Calculated properties

compound & space group & functional & result \\
\hline
LiPa₂RbS₅ & I4/mcm & r²SCAN & VB effective density of states at 300 K 1.4e+20 cm⁻³; VB1–VB2 splitting in the spin channel of the VBM 0.09 eV; energy separation between the spin-up and spin-down valence-band maxima 1.61 eV \\
AgCa₂Rh & P4/mmm & r²SCAN & optical reflectivity R at 450 nm 57 %; optical reflectivity R at 550 nm 60 %; optical reflectivity R at 633 nm 64 %; optical reflectivity R at 650 nm 65 % \\
CrSSe & P2₁/m & r²SCAN & average chromium spin moment with its induced spin polarisation included 2.25 μB \\
AgBaBiSe₃ & P2₁/m & r2SCAN+rVV10 & elastic stiffness C11 48.9 GPa; elastic stiffness C12 33.4 GPa; elastic stiffness C13 28.6 GPa; elastic stiffness C22 88.9 GPa; elastic stiffness C23 27.6 GPa; elastic stiffness C33 81.1 GPa \\
CeIn₂Pt₂ & P2₁/m & r²SCAN & density of states at the Fermi level 0.66 per eV per atom \\
Br₆InLiPb₂ & R3 & r2SCAN+rVV10 & conduction-band density-of-states effective mass 1.1 m_e; CB effective density of states at 300 K 2.8e+19 cm⁻³; E_CB2 − E_CB1 0.09 eV; hole effective mass mp* 3.4 m_e; hole DOS mass mdh 4.9 m_e; VB effective density of states at 300 K 2.7e+20 cm⁻³ \\
Ca₃Ga₄Sc & P4/mmm & r²SCAN & average Bader volume per Ca atom 14.7 Å3; average Bader volume per Sc atom 12.7 Å3; average Bader volume per Ga atom 31.2 Å3 \\
B₄H₁₆KYb & C2/c & HSE & calculated band-gap energy 4.4 eV \\
GeN₄Sr₄ & P2₁/c & r2SCAN shifted to the HSE06 gap & calculated absorption onset energy minus bandgap 0.21 eV; direct absorption edge (α = 10 μm⁻¹) 2.76 eV; linear absorption coefficient (direct transitions, 589 nm) 2.1 per μm; ideal PCE at 0.5 μm absorber thickness (direct transitions only) 20.4 % \\
AuCs₃Ge₄ & Pmmn & r²SCAN & effective electron mass in the c direction 0.41 m_e; electron effective mass me* along the a direction 1.0 m_e; electron effective mass along the b axis 1.0 m_e \\
Br₄FeNa & P-42c & r2SCAN+U+rVV10 & V/N 35 Å^3/atom \\
AlSi₅Y₅ & Cmcm & r²SCAN & intraband plasma frequency 2.59 eV; √⟨v_F²⟩ 3.37 ×10⁵ m/s; figure of merit ρ0λ 26.6 ×10⁻¹⁶ Ω m²; lowest Drude plasma frequency 2.20 eV; maximum plasma frequency 3.12 eV; electrical resistivity times electron mean free path (ρ·λ) for transport along the best axis 18.2 ×10⁻¹⁶ Ω m² \\
La2Pd6Ge & R-3m & r²SCAN & worst-axis resistivity scaling figure of merit ρ0 × λ 25.5 ×10⁻¹⁶ Ω m² \\
CuO₃Se & P2₁/m & r2SCAN+U+rVV10 & average copper spin moment with its induced spin polarisation included 1 μB \\
Ca₃PdZn₃ & C2/m & r²SCAN & absorption cross section per particle volume (C_abs/V) for a small sphere immersed in water, 400 to 700 nm 35 μm²/μm³; absorption cross section per particle volume (C_abs/V) for a small sphere immersed in water, 700 to 1350 nm 4.5 μm²/μm³ \\
C₂H₃N₃O₅SZn₂ & Pnma & r2SCAN+rVV10 & bulk elastic modulus 56 GPa \\